According to rev-vdW-DF2, N2O adsorbed on CH2CHCH2-precovered Ir(111) with 2.9 CH2CHCH2 per nm² (slab area 1.03 × 10⁻¹⁴ cm² per cell) has a d(N_ads–Ir_surf), shortest of 2.00 Å, a d(O_ads–Ir_surf), shortest of 2.07 Å, a N–N bond distance in the adsorbate of 1.21 Å and a d(N–O) in the adsorbate of 1.37 Å.